Simulation summary

## Na3RhH4 (I4/mmm), gap: HSE06, wavelength: 589, thickness: 500
r²SCAN with independent particles and HSE06's gap results
independent-particle electronic dielectric constant: 5.09

## ScHCl2 (P63/mmc), gap: HSE06, wavelength: 589, thickness: 500
r²SCAN+rVV10 with independent particles and HSE06's gap results
independent-particle electronic dielectric constant: 4.43

## WSb2O6 (Fmm2), gap: HSE06, wavelength: 589, thickness: 500
r²SCAN+D4 with independent particles and HSE06's gap results
independent-particle electronic dielectric constant: 5.04

## RbRuBr6 (R-3m), gap: HSE06, wavelength: 589, thickness: 500
r²SCAN+rVV10 with independent particles and HSE06's gap results
independent-particle electronic dielectric constant: 8.22

## NbSiCl8 (C2/m), gap: HSE06, wavelength: 589, thickness: 500
r²SCAN+rVV10 with independent particles and HSE06's gap results
independent-particle electronic dielectric constant: 3.78

## NaMnF3 (Fddd), gap: HSE06, wavelength: 589, thickness: 500
r²SCAN+U with independent particles and HSE06's gap results
independent-particle electronic dielectric constant: 1.92

## Cs2InGaH4 (P21/m), gap: HSE06, wavelength: 589, thickness: 500
r²SCAN with independent particles and HSE06's gap results
independent-particle electronic dielectric constant: 5.61

## beta-CdC2O4, gap: HSE06, wavelength: 589, thickness: 500
r²SCAN with independent particles and HSE06's gap results
independent-particle electronic dielectric constant: 2.95

## RbKO (Pnma), gap: HSE06, wavelength: 589, thickness: 500
r²SCAN+rVV10 with independent particles and HSE06's gap results
independent-particle electronic dielectric constant: 3.14

## IrVO4 (P21), gap: HSE06, wavelength: 589, thickness: 500
r²SCAN+rVV10 with independent particles and HSE06's gap results
independent-particle electronic dielectric constant: 12.70

## CsK3Pd2H4 (P4/mmm), gap: HSE06, wavelength: 589, thickness: 500
r²SCAN with independent particles and HSE06's gap results
independent-particle electronic dielectric constant: 4.92

## orthorhombic LuFeO3 (Pnma), gap: HSE06, wavelength: 589, thickness: 500
r²SCAN+U with independent particles and HSE06's gap results
independent-particle electronic dielectric constant: 4.85

## Li3CaVN3 (C2/m), gap: HSE06, wavelength: 589, thickness: 500
r²SCAN+rVV10 with independent particles and HSE06's gap results
independent-particle electronic dielectric constant: 6.71

## KFeMo2O8 (P-3m1), gap: HSE06, wavelength: 589, thickness: 500
r²SCAN+U with independent particles and HSE06's gap results
independent-particle electronic dielectric constant: 3.72

## Li2ZnSiS4 (Pc), gap: HSE06, wavelength: 1030, thickness: 500
r²SCAN+rVV10 with independent particles and HSE06's gap results
independent-particle electronic dielectric constant: 4.47

## double perovskite K2NaAlH6, gap: HSE06, wavelength: 589, thickness: 500
r²SCAN with independent particles and HSE06's gap results
independent-particle electronic dielectric constant: 2.98

## CsCuSe (P63/mmc), gap: HSE06, wavelength: 589, thickness: 500
r²SCAN with independent particles and HSE06's gap results
independent-particle electronic dielectric constant: 5.78

## Ra3Cd2O3S2 (R3m), gap: HSE06, wavelength: 589, thickness: 500
r²SCAN+rVV10 with independent particles and HSE06's gap results
independent-particle electronic dielectric constant: 4.47